formula	space group	case	functional	surface formation energy of the most stable termination of the (001) facet at the upper limit of the carbon chemical potential [J m⁻²]	work function Φ of the lowest-energy (001) surface termination at the C-rich limit [eV]
Hf2Zr2C3	P4/mmm	face: (0 0 1), rich: C	r2SCAN	1.69	3.67
alpha-Ta₂C	P-3m1	face: (0 0 1), rich: C	PBEsol	3.12	4.89